- rhombohedral ordered AlAs$_{0.5}$Sb$_{0.5}$ (space group R3m, No. 160): PBEsol second-order elastic constant C$_{13}$ 33.08 GPa, second-order elastic constant C$_{33}$ 120.0 GPa, second-order elastic constant C$_{44}$ 28.99 GPa, isotropic Poisson ratio (VRH) 0.271, Vickers hardness (empirical model) 4.965 GPa, longitudinal wave speed c$_{L}$ in a polycrystal 5.117 km/s
- rhombohedral ordered Ga$_{0.8}$Al$_{0.2}$P (space group R3m, No. 160): LDA second-order elastic constant C$_{13}$ 44.10 GPa, second-order elastic constant C$_{33}$ 181.8 GPa, second-order elastic constant C$_{44}$ 47.52 GPa
- trigonal AuCuSb$_{2}$ (space group P$\bar{3}$m1, No. 164): PBE second-order elastic constant C$_{13}$ 57.75 GPa, second-order elastic constant C$_{33}$ 127.5 GPa, second-order elastic constant C$_{44}$ 23.49 GPa, isotropic Poisson ratio (VRH) 0.384, longitudinal wave speed c$_{L}$ in a polycrystal 3.384 km/s, aggregate shear-wave velocity V$_{S}$ 1.467 km/s
- trigonal HfSiC$_{2}$ (space group P3m1, No. 156): PBEsol second-order elastic constant C$_{13}$ 109.5 GPa, second-order elastic constant C$_{33}$ 346.6 GPa, second-order elastic constant C$_{44}$ 2.85 GPa